Computed values

Q: What does TASK give for an As vacancy near the interface of Al<sub>2</sub>O<sub>3</sub> on As-terminated In<sub>0.5</sub>Ga<sub>0.5</sub>As(001) (1.1 Å into the In0.5Ga0.5As from interface 1, the upper As-terminated (001) face of In0.5Ga0.5As against Al2O3, at a site bonded to 1 Al + 1 Ga + 1 In) (remark: one site in one model; shallow levels aren't counted)?
A: The sole stable charge state within the In<sub>0.5</sub>Ga<sub>0.5</sub>As band gap is 1 e.

Task: estimate the HSE06 result for V_As near the interface of coherently strained In<sub>0.5</sub>Al<sub>0.5</sub>As on In<sub>0.5</sub>Ga<sub>0.5</sub>As(001) (0.7 Å into the In0.5Ga0.5As from interface 1, at a site bonded to 1 Al + 1 Ga + 2 In) (remark: one site in one model; shallow levels aren't counted).
Answer: sole stable charge state within the In<sub>0.5</sub>Ga<sub>0.5</sub>As band gap 1 e